- monoclinic ZrO2 [P21/c], Pd on Zr's site, charge -1, spin 1/2, about C1 symmetry, nucleus: Pd with 6 O at 1.97 to 2.25 Å, part of the defect and with the most spin: DD-PBE0 on HSE06 geometries (remark: transition-metal guests' couplings missed their lab check; the orbital term is left out, and may be large) anisotropic hyperfine parameter b for ¹⁰⁵Pd (A∥ = a + 2b) -37.3 MHz